Calculated properties

PBEsol gives MgAs2 (space group I4_122, #98) a lowest Γ-point phonon frequency excluding acoustic modes (imaginary reported as negative) of 73.39 cm⁻¹. r2SCAN+SOC predicts that V3Te4 (space group P6_3/m, #176) has an E_f of -0.33 eV atom⁻¹. PET-OMat-S (machine-learned potential) gives Co3IrSb4TeSe3 (space group R3, #146) a Hill-averaged shear modulus G_H of 66.58 GPa, a Young's modulus (Voigt–Reuss–Hill average) of 165.6 GPa, a C11 of 197.3 GPa, a C12 of 61.40 GPa, a C13 of 68.89 GPa and a C33 of 176.8 GPa. vdW-DF-cx gives La4Te3SeS3 (space group C2, #5) a mean atomic volume of 32.2 A^3/atom. PET-OMAD-S (machine-learned potential) gives 4H-SiC (space group P63mc) (at 7.5 GPa) a compression modulus of 243 GPa. In the lab, SiC (4H, P63mc) at ambient pressure shows a bulk modulus of 220 GPa (300 K, adiabatic, from measured elastic constants). r2SCAN predicts that B5P3Sb2 (space group R3m, #160) has a mean atomic volume of 14.2 A^3/atom. r2SCAN predicts that ScVO4 (space group Cmcm) has a Hill-averaged shear modulus G_H of 51.46 GPa, a Young's modulus (Voigt–Reuss–Hill average) of 130.2 GPa, a Poisson's ratio (Voigt–Reuss–Hill average) of 0.265, a polycrystalline P-wave velocity of 6.899 km/s and a speed of sound (shear waves, polycrystal) of 3.902 km/s. PBE0@PBE predicts that Ga3P2As (space group P3m1, #156) (-2.25% biaxial strain in the (0001) plane) has a computed minimum direct band gap of 2.950 eV. PET-OMAD-S (machine-learned potential) gives Na2CaHfTe4 (space group P2/m) (remark: without LO-TO splitting) a highest Γ-point phonon frequency of 207 cm⁻¹. rVV10 predicts that Sn3SSe5 (space group P3m1, #156) has a mean atomic volume of 26.4 A^3/atom. PBEsol gives Sr2Se3 (space group I4_1md, #109) (at 1 GPa) a computed minimum direct band gap of 0.186 eV. HSE06 gives In3GaP3Bi (space group Pmm2, #25) a computed band gap E_g of 0.00 eV. r2SCAN predicts that BeZnTe2 (space group P-4m2) has a computed band gap E_g of 2.06 eV. r2SCAN predicts that YSc4GaN6 (space group P-3m1, #164) has an E_f of -1.80 eV atom⁻¹. r2SCAN gives HfZr3O8 (space group Pm, #6) an electron effective mass of 1.11 mₑ. r2SCAN predicts that Zn2IBr3 (space group P-4m2, #115) has an E_f of -0.42 eV atom⁻¹. AM05 gives SnSi3CGe3 (space group P3m1) (remark: doubtful: it includes the strain energy of another functional's geometry) an E_f of 0.23 eV atom⁻¹. HSE06 predicts that Hf2NiAl (space group Pmm2, #25) has a speed of sound (shear waves, polycrystal) of 2.054 km/s and a θ_D from elastic constants of 263.8 K. HSE06 gives NbPdZn2 (space group P4/mmm, #123) a lowest Γ-point phonon frequency excluding acoustic modes (imaginary reported as negative) of 122.3 cm⁻¹. EV93 predicts that BeAgAuSiS4 (space group I-4, #82) has an average high-frequency dielectric constant of 6.618, a polarization-averaged long-wavelength refractive index of 2.572 and a refractive index difference n_e − n_o of -0.093. PBEsol predicts that Cd7S3SeTe3 (space group R3m, #160) (remark: without LO-TO splitting) has a highest Γ-point phonon frequency of 283 cm⁻¹. SevenNet-l3i5 (machine-learned potential) gives In5N4P (space group R3m, #160) (at 10 GPa) a lowest Γ-point phonon frequency excluding acoustic modes (imaginary reported as negative) of 27.70 cm⁻¹. AM05 predicts that Au3Hg2In3Te8 (space group P-4, #81) (remark: doubtful: it includes the strain energy of another functional's geometry) has an E_f of -0.12 eV atom⁻¹. N12 predicts that Ga3Al3P2Sb4 (space group P3m1, #156) has a lowest Γ-point phonon frequency excluding acoustic modes (imaginary reported as negative) of 28.83 cm⁻¹. r2SCAN+rVV10 gives MoRh (space group P4/mmm, #123) a basal-plane resistivity scaling figure of merit (ρ_0λ) of 6.968 10⁻¹⁶ Ω m² and a ρ_0λ along c of 7.846 10⁻¹⁶ Ω m². r2SCAN predicts that MoNi5 (space group P-62m) has a ρ of 9.644 g/cc, an average nearest-neighbor distance of 2.489 angstrom, an a of 4.363 angstrom, a c-axis lattice parameter of 4.068 angstrom and an average distance from the Mo site to its 12 nearest neighbors of 2.523 angstrom. r2SCAN gives Mg2CdZnO4 (space group R3m, #160) an electron effective mass of 0.30 mₑ. AM05 predicts that Al5As4Sb (space group I-4m2, #119) has an E_f of -0.32 eV atom⁻¹. HSE06 gives Pt2S3Se (space group Pm, #6) a computed band gap E_g of 0.91 eV. PBEsol gives AlW4 (space group I4/m, #87) a mean atomic volume of 15.5 A^3/atom. BEEF-vdW predicts that K4SnGeSe2Te2 (space group Pm, #6) has a mean atomic volume of 40.4 A^3/atom. r2SCAN50 gives CsK3Au2Sb2 (space group Pm) (on the lattice of CsK3Au2As2) a computed band gap E_g of 3.45 eV.